DFT results

With LDA, we obtain for polar orthorhombic HfO$_{2}$ (space group 29) with cation-site Al at 18.8% and compensating O vacancies on 4.69% of the O sublattice (stress-free, single Hf$_{26}$Al$_{6}$O$_{61}$ special quasirandom structure, collective polarization reversal through the Pbcm intermediate with oxygen crossing the cation planes) (remark: the same calculation in r2SCAN+rVV10 missed its lab check; the polar phase is strongly distorted; real films switch at far lower fields) an ideal coercive field from the steepest point of the switching energy profile, forward of 19.1 MV/cm and an intrinsic coercive field from max. dE/dP along the path, backward switching of 21.0 MV/cm.
Calculations on polar orthorhombic Hf$_{0.5}$Zr$_{0.5}$O$_{2}$ (space group Pca2₁) ((001)-oriented film at -2% epitaxial strain, biaxial, one Hf$_{16}$Zr$_{16}$O$_{64}$ special quasirandom structure, uniform switching in which polar layers become spacers and vice versa) with LDA (remark: the same calculation in r2SCAN+rVV10 missed its lab check; real films switch at far lower fields) yield an ideal coercive field from the steepest point of the switching energy profile, forward of 15.0 MV/cm and an intrinsic coercive field from max. dE/dP along the path, backward switching of 15.0 MV/cm.
With LDA, we obtain for polar orthorhombic HfO$_{2}$ (space group Pca2_1) with 12.5% of the cations replaced by Al and 12.5% by Ta (fully relaxed, one Hf$_{24}$Al$_{4}$Ta$_{4}$O$_{64}$ SQS, uniform switching through the tetragonal P4_2/nmc structure) (remark: the same calculation in r2SCAN+rVV10 missed its lab check; the tetragonal structure is no minimum here, so the path may pass by others; real films switch at far lower fields) an ideal coercive field from the steepest point of the switching energy profile, forward of 12.8 MV/cm and an intrinsic coercive field from max. dE/dP along the path, backward switching of 24.4 MV/cm.
With LDA, we obtain for polar orthorhombic HfO$_{2}$ (space group 29) with cation-site Sr at 3.12% and compensating O vacancies on 1.56% of the O sublattice ((001) thin film, in-plane biaxial strain +1%, one Hf$_{31}$SrO$_{63}$ quasirandom supercell, homogeneous ferroelectric switching along the Pbcm path in which O²⁻ penetrates the cation planes) (remark: the same calculation in r2SCAN+rVV10 missed its lab check; real films switch at far lower fields) an ideal coercive field from the steepest point of the switching energy profile, forward of 18.3 MV/cm and an intrinsic coercive field from max. dE/dP along the path, backward switching of 18.2 MV/cm.
Calculations on polar orthorhombic HfO$_{2}$ (space group Pca2₁) (biaxial strain 0% in the (011) film plane, domain-wall-free polarization switching through the t-phase) with LDA (remark: the same calculation in r2SCAN+rVV10 missed its lab check; real films switch at far lower fields) yield an ideal coercive field from the steepest point of the switching energy profile, forward of 19.8 MV/cm and an intrinsic coercive field from max. dE/dP along the path, backward switching of 19.0 MV/cm.
Calculations on wurtzite-type GaN with boron substituted on 4.17% of the cation sites (ε = -1% (biaxial), (0001) film, Ga$_{46}$B$_{2}$N$_{48}$ SQS supercell, collective wurtzite-to-wurtzite inversion via the layered-hexagonal geometry) with LDA (remark: the same calculation in r2SCAN+rVV10 missed its lab check; real films switch at far lower fields) yield an ideal coercive field from the steepest point of the switching energy profile, forward of 46.4 MV/cm and an intrinsic coercive field from max. dE/dP along the path, backward switching of 46.5 MV/cm.
Calculations on polar orthorhombic (Pca21) Hf0.5Zr0.5O2 with Lu on 12.5% of the cation sites and compensating vacancies on 3.12% of the O sites (stress-free, one quasi-random Hf14Zr14Lu4O62 cell, uniform polarization reversal with the polar and spacer layers swapping roles) with PBEsol (remark: the same calculation in r2SCAN+rVV10 missed its lab check; real films switch at far lower fields) yield an ideal coercive field from the steepest point of the switching energy profile, forward of 6.2 MV/cm and an intrinsic coercive field from max. dE/dP along the path, backward switching of 2.8 MV/cm.
With r2SCAN, we obtain for polar orthorhombic HfO$_{2}$ (space group 29) with cation-site Ca at 3.12% and compensating O vacancies on 1.56% of the O sublattice ((001)-oriented film at +1% epitaxial strain, biaxial, one Hf$_{31}$CaO$_{63}$ special quasirandom structure, uniform switching in which polar layers become spacers and vice versa) (remark: the same calculation in r2SCAN+rVV10 missed its lab check; real films switch at far lower fields) an ideal coercive field from the steepest point of the switching energy profile, forward of 25.2 MV/cm and an intrinsic coercive field from max. dE/dP along the path, backward switching of 18.4 MV/cm.
Calculations on wurtzite GaN with Sc on 33.3% of the cation sites, with the dopants filling whole columns along c (stress-free, Ga32Sc16N48 cell, uniform polarization reversal through the layered hexagonal structure) with r2SCAN+rVV10 (remark: this method missed its lab check; real films switch at far lower fields) yield an ideal coercive field from the steepest point of the switching energy profile, forward of 23.3 MV/cm and an intrinsic coercive field from max. dE/dP along the path, backward switching of 23.3 MV/cm.
Calculations on polar orthorhombic Hf$_{0.5}$Zr$_{0.5}$O$_{2}$ (space group 29) with cation-site Mg at 3.12% and compensating O vacancies on 1.56% of the O sublattice (ε = -3% (biaxial), (111) film, Zr$_{16}$Hf$_{15}$MgO$_{63}$ SQS supercell, uniform P reversal along the tetragonal-mediated path) with LDA (remark: the same calculation in r2SCAN+rVV10 missed its lab check; the tetragonal structure is no minimum here, so the path may pass by others; real films switch at far lower fields) yield an ideal coercive field from the steepest point of the switching energy profile, forward of 8.2 MV/cm and an intrinsic coercive field from max. dE/dP along the path, backward switching of 7.4 MV/cm.
With LDA, we obtain for polar orthorhombic (Pca21) ZrO2 with Ca on 3.12% of the cation sites and compensating vacancies on 1.56% of the O sites ((111) film at +1% biaxial strain, one quasi-random Zr31CaO63 cell, uniform polarization reversal with the polar and spacer layers swapping roles) (remark: the same calculation in r2SCAN+rVV10 missed its lab check; real films switch at far lower fields) an ideal coercive field from the steepest point of the switching energy profile, forward of 7.9 MV/cm and an intrinsic coercive field from max. dE/dP along the path, backward switching of 6.6 MV/cm.
With r2SCAN+rVV10, we obtain for Pca2₁ Hf$_{0.5}$Zr$_{0.5}$O$_{2}$ with an uncompensated oxygen-vacancy concentration of 3.12% of the O sublattice (fully relaxed, one Hf$_{16}$Zr$_{16}$O$_{62}$ SQS, uniform switching through the tetragonal P4_2/nmc structure) (remark: this method missed its lab check; real films switch at far lower fields) an ideal coercive field from the steepest point of the switching energy profile, forward of 14.8 MV/cm and an intrinsic coercive field from max. dE/dP along the path, backward switching of 15.0 MV/cm.